DFT results

Crystal  Case  Functional  Remark  Bader charge on Cu in the ground state [e]  Final-state partial charge on Cu from Bader analysis, including the charge of the core hole [e]
bare Cu(111) surface  surface Cu atom (bonded to 9 Cu, and to In of the adsorbate; 0.1 Å below the adsorbate-free surface's top heavy atom; one of 3 alike) beside intact adsorbed InCl3, surface concentration Γ = 1.14 nm⁻²  r2SCAN on r2SCAN+rVV10 geometries  at best metastable, as a reacted form is lower  -0.06  0.44